AgCuAl2Se4 [I-42m] was studied in PBEsol, where its B0 equals 68 GPa.
Within HSE06+D3, HgPtCl6 [C2/m] (uniaxially strained by -1.5% along [001]) is found to have a volume per atom of 25.5 A^3/atom.
SrCd3S4 [P4/mmm] was studied in r2SCAN+D3(BJ), where its volume per atom equals 21.8 A^3/atom.
Within LDA, NiGa2S4 [C2/m] (remark: doubtful: it includes the strain energy of another functional's geometry) is found to have an E_f of -0.64 eV/atom.